## NiK₂Cs₂O₄ (Cm)
LDA results
remark: doubtful: it includes the strain energy of another functional's geometry
formation energy per atom: -1.4 eV/atom

## InCuAu (I4/mmm)
PET-MAD-S 1.6 (machine-learned potential) results
formation energy per atom: -0.1 eV/atom

## Ag₃CuPt₆Ti₂ (Cm)
GGA-PBEsol results
formation energy per atom: -0.4 eV/atom

## AlNiCeSi₃ (Cmcm)
OFR2 results
remark: doubtful: it includes the strain energy of another functional's geometry
formation energy per atom: -0.5 eV/atom

## MnCu₄Se₄ (I-42m)
GGA-PBEsol results
formation energy per atom: -0.2 eV/atom

## TiNb2WCo2 (I4mm)
SevenNet-0 (machine-learned potential) results
formation energy per atom: -0.2 eV/atom

## Sn₂CuAu₇Ag (Cm)
HSE results
formation energy per atom: 0.0 eV/atom

## Ti2Pt3 (Cmcm)
PET-MAD-S 1.6 (machine-learned potential) results
formation energy per atom: -1.0 eV/atom

## In₂Cu₃Pd₄ (C2/m)
PET-MAD-S 1.6 (machine-learned potential) results
formation energy per atom: -0.3 eV/atom

## HgAg₂SiOTe₂Se (Cm)
SevenNet-0 (machine-learned potential) results
formation energy per atom: -0.4 eV/atom

## TiHf₂Te₉ (P-1)
HSE06+D3(BJ) results
remark: doubtful: it includes the strain energy of another functional's geometry
formation energy per atom: -0.7 eV/atom

## ordered Ta₅Ge₂.₅Si₀.₅ (I422)
GGA-PBEsol results
formation energy per atom: -0.5 eV/atom